Computed values

Within r²SCAN, hexagonal Ni<sub>3</sub>Sc<sub>5</sub> [P6<sub>3</sub>/mcm] is found to have a N(E<sub>F</sub>) of 0.94 per eV per atom.

Within r²SCAN+rVV10, Rb3VSe4 [I-43m] is found to have an average volume per atom of 33.7 Å^3/atom.

tetragonal ZnZrSb<sub>2</sub> [P4/mmm] was studied in r²SCAN, where its smallest antimony–antimony separation d<sub>min</sub> equals 3.01 Å and its shortest Zr–Zn distance equals 3.02 Å.

hexagonal BaTe [P6<sub>3</sub>/mmc] was studied in r²SCAN+rVV10, where its average atomic basin volume of barium from Bader analysis equals 30.0 Å^3 and its average atomic basin volume of tellurium from Bader analysis equals 57.3 Å^3.

hexagonal PbAgNd [P6<sub>3</sub>mc] was studied in r²SCAN, where its N(E<sub>F</sub>) equals 0.13 per eV per atom.

trirutile-type Ta<sub>2</sub>NiO<sub>6</sub> was studied in HSE06, where its computed direct gap E<sub>g</sub>^dir equals 4.51 eV and its computed band-gap energy (incl. SOC) equals 4.41 eV.

Within r²SCAN, W6MoCr [P4/mmm] is found to have an unscreened Drude plasma energy of 5.96 eV, a first (lowest) plasmon energy of 10.54 eV, an α<sub>s</sub> (opaque sample) of 37 %, a luminous transmittance T<sub>lum</sub> for a 10 nm thin film of 17 %, a hyperbolic window width of 0.00 eV and a mean imaginary part of the interband dielectric function from 800 to 2500 nm of 44.

hexagonal Al<sub>3</sub>IrCa<sub>3</sub>Ge<sub>2</sub> [P-62m] was studied in r²SCAN, where its average atomic basin volume of calcium from Bader analysis equals 13.3 Å^3, its average atomic basin volume of iridium from Bader analysis equals 39.3 Å^3, its average atomic basin volume of aluminum from Bader analysis equals 11.8 Å^3 and its average atomic basin volume of germanium from Bader analysis equals 33.2 Å^3.

Within r²SCAN, tetragonal Al<sub>4</sub>CuPd<sub>3</sub> [P4/mmm] is found to have a hyperbolic window width of 0.00 eV and a mean imaginary part of the interband dielectric function from 800 to 2500 nm of 20.

KVBr4 [P-1] was studied in HSE06, where its largest sphere-integrated V moment magnitude equals 1.86 μB.

Within r²SCAN, tetragonal HgFeAsO [P4/nmm] is found to have a DOS at the Fermi level (SOC included) of 0.12 per eV per atom.

Within r²SCAN, monoclinic Sr<sub>4</sub>NaSb<sub>3</sub>O<sub>12</sub> [P2<sub>1</sub>/c] is found to have a Pugh's ratio B/G of 1.86, a speed of longitudinal sound waves of 6.08 km s⁻¹, a shear wave velocity of 3.40 km s⁻¹, a mean sound speed of 3.78 km s⁻¹, a Θ<sub>D</sub> of 475 K and a minimal lattice thermal conductivity (k<sub>min</sub>) of 1.3 W/(m K).

Within r²SCAN, monoclinic Pt<sub>3</sub>SrSb<sub>2</sub> [C2/m] is found to have a DOS at the Fermi level (SOC included) of 0.47 per eV per atom.

triclinic C<sub>16</sub>H<sub>18</sub>Cl<sub>2</sub>O<sub>2</sub>Sn [P-1] was studied in r²SCAN+rVV10, where its electron effective mass at 23° from the normal to the bc plane equals 2.6 m0, its electron effective mass at 11° from [101] equals 3.1 m0 and its m<sub>e</sub>* at 18° from b equals 12 m0.

Within r²SCAN, monoclinic Sn<sub>2</sub>Bi<sub>2</sub>O<sub>7</sub> [Cc] is found to have an elastic modulus c<sub>11</sub> of 179 GPa, an elastic modulus c<sub>12</sub> of 78.8 GPa, an elastic modulus c<sub>13</sub> of 71.3 GPa, an elastic modulus c<sub>22</sub> of 212 GPa, an elastic modulus c<sub>23</sub> of 78.5 GPa and an elastic modulus c<sub>33</sub> of 216 GPa.

Within r²SCAN, Na6(SO4)2ClF [Fm-3m] is found to have a rate of change of the band gap with pressure of 82.6 meV/GPa, a computed band gap volume deformation potential of -3.86 eV, a computed hydrostatic deformation potential of the lowest direct gap (dE/d ln V) of -3.79 eV and a B of 46.7 GPa.

Within r²SCAN+rVV10, tetragonal La<sub>2</sub>SbTe [P4/mmm] is found to have an average volume per atom of 34.2 Å^3/atom.

trigonal ScLaTeO<sub>6</sub> [P-31c] was studied in r²SCAN, where its bandgap (r2SCAN, SOC not included) equals 4.15 eV.

Within r²SCAN, Y2NS [P63/mmc] is found to have a shortest Y–N distance of 2.46 Å and a shortest Y–S distance of 2.80 Å.

rhombohedral Bi<sub>3</sub>Mg<sub>3</sub>Ca [R-3] was studied in HSE06, where its computed electronic band gap equals 0.00 eV.

Within r²SCAN, tetragonal GaPd<sub>3</sub>Y<sub>2</sub>Si<sub>4</sub> [P-4m2] is found to have a real permittivity ε′ at 633 nm of 2.9 and an absorptive part ε<sub>2</sub> of the complex permittivity for 633 nm light of 18.

Within r²SCAN+rVV10, rhombohedral SnZn<sub>3</sub>Sb<sub>3</sub> [R-3] is found to have an unscreened Drude plasma energy of 3.26 eV, a minimum unscreened plasma energy over polarizations of 2.39 eV, a first (lowest) plasmon energy of 14.15 eV, an α<sub>s</sub> (opaque sample) of 42 %, a luminous transmittance T<sub>lum</sub> for a 10 nm thin film of 13 % and a hyperbolic window width of 0.00 eV.

orthorhombic AuTmBaTe<sub>3</sub> [Cmcm] was studied in r²SCAN+rVV10, where its electron effective mass m<sub>e</sub>* along the a direction equals 0.32 m0, its electron effective mass along c equals 1.2 m0 and its conduction-band effective mass along b equals 1.7 m0.

Within r²SCAN, Suzuki phase CdNa<sub>6</sub>Cl<sub>8</sub> is found to have an electron effective mass for density of states calculations of 0.52 m0, an electron effective density of states (Nc) at 300 K of 9.4e+18 cm⁻³, an energy of the next conduction band above the lowest one of 1.68 eV, a m<sub>h</sub>* of 3.8 m0, a hole DOS effective mass of 12 m0 and an effective DOS N<sub>v</sub> (T = 300 K) of 1e+21 cm⁻³.

tetragonal Cu<sub>2</sub>BaP<sub>2</sub> [I4/mmm] was studied in r²SCAN, where its ΔE<sub>f</sub> equals -0.58 eV/atom.

monoclinic C<sub>6</sub>H<sub>18</sub>Cl<sub>4</sub>MnN<sub>2</sub> [P2<sub>1</sub>/c] was studied in r²SCAN+rVV10 shifted to the HSE06 gap, where its n (λ = 589 nm, E at 19° to a) equals 1.58, its refractive index n for 589 nm light polarised at 16° to the c axis equals 1.60 and its n<sub>b</sub>(589 nm) equals 1.61.

orthorhombic SnTiCuS<sub>4</sub> [Imma] was studied in r²SCAN, where its shortest Cu–S distance equals 2.30 Å, its shortest Ti–S distance equals 2.44 Å and its shortest Sn–S distance equals 2.60 Å.

tetragonal ZnPt<sub>2</sub>Sc<sub>2</sub> [P4/mbm] was studied in r²SCAN, where its bare plasma frequency ω<sub>pl</sub> equals 4.37 eV, its rms band velocity at the Fermi level equals 4.37 ×10⁵ m/s, its bulk resistivity × electron mean free path equals 12.9 ×10⁻¹⁶ Ω m², its minimum plasma frequency equals 3.59 eV, its largest principal plasma frequency equals 4.71 eV and its ρλ product along the best axis equals 11.8 ×10⁻¹⁶ Ω m².

Within r²SCAN+U+rVV10, orthorhombic Fe<sub>3</sub>Sb<sub>2</sub>O<sub>4</sub>Br<sub>4</sub> [Cmce] is found to have a n(O 2p) per atom summed over filled states of 5.1, an occupied O 2p band center relative to the valence band maximum of -4.03 eV, a n(Br 4p) per atom summed over filled states of 5.6 and an occupied Br 4p band center relative to the valence band maximum of -2.07 eV.

Within r²SCAN, tetragonal Ga<sub>4</sub>In<sub>5</sub>Cd [P4/mmm] is found to have a n(Ga 4s) per atom summed over filled states of 1.4, an occupied Ga 4s band centre relative to E<sub>F</sub> of -4.94 eV, a n(Ga 4p) per atom summed over filled states of 1.7 and an occupied Ga 4p band centre relative to E<sub>F</sub> of -3.80 eV.

rhombohedral TiZr<sub>4</sub>Te<sub>8</sub> [R-3m] was studied in r²SCAN+rVV10, where its magnitude of m<sub>s</sub>(Ti) with SOC equals 1.24 μB.

Within r²SCAN+rVV10, NiC6N2H4Br2 [Pmc21] is found to have an effective mass of holes in the a direction of 0.39 m0.